{"formula": "Ir-Co compound Ir3Co", "sg": "Pmmm", "case": "substitutional ruthenium on the cobalt site (Ru(Co)), 25% Ru substitution", "xc": "PBEsol", "lattice constant a [Å]": 2.675, "lattice constant b [Å]": 3.749, "lattice constant c [Å]": 5.327, "mean distance from the doped site to its 12 nearest neighbours [Å]": 2.658, "change in volume per atom [%]": 1.145}
{"formula": "Hf2Nb3C5", "sg": "C2/m", "case": "Zr substituting for Nb (site 2 of 2), 1 in 9", "xc": "r2SCAN", "lattice constant a [Å]": 5.576, "lattice constant b [Å]": 3.219, "lattice constant c [Å]": 13.30, "mean distance from the doped site to its 6 nearest neighbours [Å]": 2.296, "change in volume per atom [%]": 0.951}
{"formula": "HgSbAs", "sg": "P3m1", "case": "substitutional gallium on the antimony site (Ga(Sb)), 1 of 9 replaced", "xc": "PBEsol", "lattice constant a [Å]": 3.953, "lattice constant c [Å]": 5.446, "mean distance from the doped site to its 6 nearest neighbours [Å]": 2.774, "change in volume per atom [%]": -1.678}
{"formula": "CaCr2B6", "sg": "Immm", "xc": "PBEsol", "lattice constant a [Å]": 3.014, "lattice constant b [Å]": 6.519, "lattice constant c [Å]": 8.252}
{"formula": "tin germanide SnGe5", "sg": "Pmm2", "case": "substitutional phosphorus on the germanium site (P(Ge)) (site 4 of 7), 1 of 20 replaced", "xc": "r2SCAN", "lattice constant a [Å]": 4.151, "lattice constant b [Å]": 12.36, "lattice constant c [Å]": 5.802, "mean distance from the doped site to its 4 nearest neighbours [Å]": 2.438, "change in volume per atom [%]": 0.098}
{"formula": "Ta-Mn compound Ta3Mn", "sg": "Pm-3n", "case": "substitutional niobium on the tantalum site (Nb(Ta)), 1 of 24 replaced", "xc": "r2SCAN", "lattice constant a [Å]": 5.067, "mean distance from the doped site to its 14 nearest neighbours [Å]": 2.950, "change in volume per atom [%]": 0.012}
{"formula": "Ta-Ru compound Ta2Ru3", "sg": "I4/mmm", "xc": "r2SCAN", "lattice constant a [Å]": 3.168, "lattice constant c [Å]": 15.61}
{"formula": "Al2SSe2", "sg": "Imm2", "xc": "HSE06", "lattice constant a [Å]": 3.832, "lattice constant b [Å]": 11.41, "lattice constant c [Å]": 5.613, "density [g/cm³]": 3.301, "mean distance to the nearest neighbour [Å]": 2.282, "shortest distance between two atoms [Å]": 2.184}
{"formula": "Ba4PdZn3", "sg": "Pmm2", "xc": "r2SCAN", "lattice constant a [Å]": 4.722, "lattice constant b [Å]": 4.764, "lattice constant c [Å]": 12.32}
{"formula": "W-Pd-Ni compound WPdNi6", "sg": "P4/mmm", "case": "substitutional platinum on the palladium site (Pt(Pd)), 1 of 4 replaced", "xc": "PBEsol", "lattice constant a [Å]": 3.589, "lattice constant c [Å]": 7.156, "mean distance from the doped site to its 12 nearest neighbours [Å]": 2.561, "change in volume per atom [%]": 0.171}
{"formula": "Y-Pd-Al compound YPd4Al3", "sg": "R-3m", "case": "substitutional germanium on the aluminum site (Ge(Al)) (7-fold site), 1 of 12 replaced", "xc": "r2SCAN", "lattice constant a [Å]": 4.271, "lattice constant c [Å]": 25.47, "mean distance from the doped site to its 7 nearest neighbours [Å]": 2.716, "change in volume per atom [%]": 0.499}
{"formula": "lanthanum rhodium gallium silicide La3Rh18Ga2Si10", "sg": "C2", "case": "dopants far apart", "xc": "r2SCAN", "lattice constant a [Å]": 10.40, "lattice constant b [Å]": 12.18, "lattice constant c [Å]": 8.018, "shortest distance between the two Ga atoms [Å]": 4.293}
{"formula": "TaWS2Se2", "case": "sheet", "xc": "r2SCAN", "lattice constant a [Å]": 3.335, "lattice constant b [Å]": 5.788, "height between the outermost atoms [Å]": 3.220}
{"formula": "cobalt aluminum silicide CoAlSi", "sg": "P2_1/m", "xc": "r2SCAN", "lattice constant a [Å]": 4.542, "lattice constant b [Å]": 3.863, "lattice constant c [Å]": 4.834}
{"formula": "chalcopyrite magnesium silicon arsenide", "sg": "I-42d", "case": "substitutional palladium on the magnesium site (Pd(Mg)), 1 of 16 replaced", "xc": "r2SCAN", "lattice constant a [Å]": 5.929, "lattice constant c [Å]": 10.57, "mean distance from the doped site to its 4 nearest neighbours [Å]": 2.486, "change in volume per atom [%]": -0.704}
{"formula": "barium calcium titanium hydride BaCa2Ti2H14", "sg": "I4/mmm", "xc": "HSE06", "lattice constant a [Å]": 5.192, "lattice constant c [Å]": 13.59}
{"formula": "Au-Al compound Au7Al5", "sg": "C2/m", "xc": "r2SCAN", "lattice constant a [Å]": 13.46, "lattice constant b [Å]": 3.297, "lattice constant c [Å]": 10.55}
{"formula": "lead tin ruthenium oxide PbSnRu2O6", "sg": "R3", "xc": "r2SCAN", "lattice constant a [Å]": 5.480, "lattice constant c [Å]": 14.17}
{"formula": "Ag-In compound AgIn4", "sg": "I4/m", "xc": "r2SCAN", "lattice constant a [Å]": 6.990, "lattice constant c [Å]": 4.900, "density [g/cm³]": 7.869, "mean distance to the nearest neighbour [Å]": 3.034, "shortest distance between two atoms [Å]": 3.034}
{"formula": "LaCoGa6", "sg": "P4/mmm", "xc": "r2SCAN", "lattice constant a [Å]": 4.223, "lattice constant c [Å]": 8.027}
{"formula": "La3IrNi2Zn3", "sg": "P-62m", "xc": "r2SCAN", "lattice constant a [Å]": 7.237, "lattice constant c [Å]": 4.016, "density [g/cm³]": 8.409, "mean distance to the nearest neighbour [Å]": 2.784, "shortest distance between two atoms [Å]": 2.620}
{"formula": "pyrite-type SiN2", "case": "substitutional bismuth on the silicon site (Bi(Si)), 1 of 16 replaced", "xc": "HSE06", "lattice constant a [Å]": 4.490, "mean distance from the doped site to its 6 nearest neighbours [Å]": 2.177, "change in volume per atom [%]": 4.736}
{"formula": "magnesium cerium silicide MgCe2Si2", "sg": "P4/mbm", "case": "substitutional calcium on the magnesium site (Ca(Mg)), 1 of 6 replaced", "xc": "PBEsol", "lattice constant a [Å]": 7.282, "lattice constant c [Å]": 4.253, "mean distance from the doped site to its 4 nearest neighbours [Å]": 2.947, "change in volume per atom [%]": 1.574}
{"formula": "barium tin sulfide Ba3SnS4", "sg": "Pmm2", "xc": "HSE06", "lattice constant a [Å]": 4.423, "lattice constant b [Å]": 12.42, "lattice constant c [Å]": 4.557}
{"formula": "Ge5Si2", "sg": "Cm", "xc": "r2SCAN", "lattice constant a [Å]": 13.13, "lattice constant b [Å]": 3.964, "lattice constant c [Å]": 11.87}
{"formula": "Mn3Ru3ZnP4", "sg": "P-6m2", "xc": "r2SCAN", "lattice constant a [Å]": 7.182, "lattice constant c [Å]": 3.287}
{"formula": "TiSnPtS6", "sg": "Cm", "xc": "r2SCAN+rVV10", "lattice constant a [Å]": 13.28, "lattice constant b [Å]": 3.540, "lattice constant c [Å]": 8.174}
{"formula": "In8N5As3", "sg": "P3m1", "case": "substitutional zinc on the indium site (Zn(In)) (site 2 of 8), 1 of 24 replaced", "xc": "r2SCAN", "lattice constant a [Å]": 3.772, "lattice constant c [Å]": 25.35, "mean distance from the doped site to its 3 nearest neighbours [Å]": 2.154, "change in volume per atom [%]": -0.936}
{"formula": "Hf2FePdCu2Al2", "sg": "Pmm2", "case": "substitutional gold on the palladium site (Au(Pd)), 1 of 4 replaced", "xc": "r2SCAN", "lattice constant a [Å]": 4.384, "lattice constant b [Å]": 4.380, "lattice constant c [Å]": 6.297, "mean distance from the doped site to its 8 nearest neighbours [Å]": 2.757, "change in volume per atom [%]": 0.644}
{"formula": "Pt-Cu compound Pt2Cu", "sg": "P3m1", "case": "substitutional manganese on the copper site (Mn(Cu)) (next to 3 Cu and 9 Pt), 1 of 12 replaced", "xc": "r2SCAN", "lattice constant a [Å]": 5.453, "lattice constant c [Å]": 6.663, "mean distance from the doped site to its 12 nearest neighbours [Å]": 2.743, "change in volume per atom [%]": 0.516}
{"formula": "Cu2ZnGeTe4", "sg": "I-42m", "case": "Mg substituting for Zn, 1 in 4", "xc": "r2SCAN", "lattice constant a [Å]": 6.065, "lattice constant c [Å]": 11.96, "mean distance from the doped site to its 4 nearest neighbours [Å]": 2.777, "change in volume per atom [%]": 1.076}
{"formula": "Pt-Au-Sn compound Pt6AuSn", "sg": "P4/mmm", "case": "substitutional copper on the gold site (Cu(Au)), 1 of 4 replaced", "xc": "r2SCAN", "lattice constant a [Å]": 3.992, "lattice constant c [Å]": 7.972, "mean distance from the doped site to its 12 nearest neighbours [Å]": 2.774, "change in volume per atom [%]": -0.986}